DFT results

When KNaPRb (F-43m) is calculated with MACE-MPA-0 (machine-learned potential), the G<sub>Hill</sub> is 3.77 GPa, the E<sub>VRH</sub> is 10.70 GPa, the elastic tensor component C<sub>11</sub> is 32.90 GPa, the elastic tensor component C<sub>12</sub> is 16.47 GPa, the elastic tensor component C<sub>44</sub> is 2.10 GPa and the VRH Poisson's ratio is 0.419.
When BaCaCdAg (Amm2) is calculated with DFT (PBEsol) (remark: without LO-TO splitting), the highest Γ-point phonon frequency is 145 cm⁻¹.
We ran TM on HfNbPd<sub>4</sub> (Pmmm) and found that its density of states within about 0.2 eV of the Fermi energy is 0.459 states/eV per atom.
When CdNSc<sub>3</sub> (Pm-3m) is calculated with MS1, the mean atomic volume is 18 Å³/atom.
When Ag<sub>2</sub>PtZn (P4mm) is calculated with r2SCAN meta-GGA, the density of states within about 0.2 eV of the Fermi energy is 0.248 states/eV per atom, the average band velocity magnitude at E<sub>F</sub> is 10.90 10⁵ m/s, the unscreened plasma energy averaged over polarisation directions is 7.255 eV, the Drude plasma frequency for light polarized in the basal plane is 7.130 eV, the bare c-axis plasma frequency ω<sub>p</sub>,c is 7.498 eV and the (ρλ)_avg over directions is 10.74 10⁻¹⁶ Ω m².
When BaTiMnAs2O (Pmmm) is calculated with DFT (PBEsol), the density of states within about 0.4 eV of the Fermi energy is 0.565 states/eV per atom, the spin polarization near E<sub>F</sub> is -5.96 %, the maximum phonon frequency at Γ (simulation cell) is 610.9 cm⁻¹ and the max. atomic spin moment m<sub>s</sub> is 2.757 μB.
We ran DFT (PBEsol) on In3Al2P2As3 (Imm2) (+4.5% shear strain between [100] and [001]) (remark: without LO-TO splitting) and found that its highest Γ-point phonon frequency is 397 cm⁻¹.
We ran HSE06+D3(BJ) on TiSnS4 (P-3m1) (+0.75% biaxial strain in the (0001) plane) and found that its calculated minimum direct energy gap is 1.440 eV.
When Ag<sub>4</sub>Al (Immm) is calculated with DFT-LDA, the density of states within about 0.2 eV of the Fermi energy is 0.252 states/eV per atom.
When AlO<sub>4</sub>Sr<sub>2</sub> (I4/mmm) is calculated with DFT (PBEsol), the G<sub>Hill</sub> is 60.33 GPa, the E<sub>VRH</sub> is 155.4 GPa, the elastic tensor component C<sub>11</sub> is 203.6 GPa, the elastic tensor component C<sub>12</sub> is 60.13 GPa, the elastic tensor component C<sub>13</sub> is 90.63 GPa and the elastic tensor component C<sub>33</sub> is 216.1 GPa.
When Hf2Ti2Ru (R-3m) is calculated with DFT (PBEsol), the bulk elastic modulus is 144 GPa.
When La2AuAg3 (Pmm2) (at 3 GPa) is calculated with vdW-DF-cx, the mean atomic volume is 22 Å³/atom.
When HgCd4SeTe4 (R3m) (-0.75% biaxial strain in the (0001) plane) is calculated with r2SCAN meta-GGA (remark: without LO-TO splitting), the highest Γ-point phonon frequency is 183 cm⁻¹.
When yttrium oxyorthogermanate (Y<sub>2</sub>GeO<sub>5</sub>) (Cmc2<sub>1</sub>) is calculated with r2SCAN meta-GGA (remark: without LO-TO splitting), the highest Γ-point phonon frequency is 840 cm⁻¹.
We ran SevenNet-l3i5 (machine-learned potential) on BaMgTe<sub>2</sub> (Cmcm) and found that its E<sub>f</sub> is -1.3 eV/atom.
When NiC2N2S2 (C2/m) is calculated with r2SCANh, the magnetic moment per atom is 0.3 Bohr magnetons per atom.